Zn2Ge (Fm-3m, no. 225); r²SCAN (remark: without LO-TO splitting); highest-frequency Γ mode without LO–TO splitting: 163 1/cm
ordered InAs0.2Sb0.8 (R3m, no. 160); HSE06; formation energy from the elements: -0.24 eV/atom
TiSnGe2O8 (Imm2, no. 44); HSEsol; calculated electronic band gap: 3.39 eV
ZnGa2SiAs3P (Cm); HISS; calculated electronic band gap: 2.19 eV